Calculated properties

α-cristobalite SiO2(101) with 4.9 single silanols per nm², etch step (*O)3Si(CH3) + H(g) → (*O)3Si(CH2•) + H2(g) (H• taking H), 1.63 nm² cell; r²SCAN+rVV10 (remark: not checked against measurements); adsorption energy E_ads before reaction (negative = exothermic) -0.09 eV; overall reaction energy (isolated reactants to isolated products) -0.10 eV; reaction energy ΔE_r (free reactants to adsorbed products, desorption excluded) -0.16 eV; desorption energy of the gas-phase product 0.06 eV
NH2/H-terminated Si(100)-(2×1) (one of each per dimer, all NH2 on the same side of the dimer row), reaction N-H* + Si2Cl6 → N-Si(SiCl3)Cl2* + HCl (first ligand exchange; SiCl3 = trichlorosilyl), in-plane supercell area of 1.18 nm²; HSE06-D3(BJ)//r²SCAN+rVV10 (remark: not checked against measurements); adsorption energy E_ads of the reactant (negative = exothermic) -0.86 eV; overall reaction energy ΔE (isolated reactants → isolated products) -0.42 eV; energy of reaction with all products still adsorbed, relative to the isolated reactants -1.24 eV; gaseous product desorption energy 0.81 eV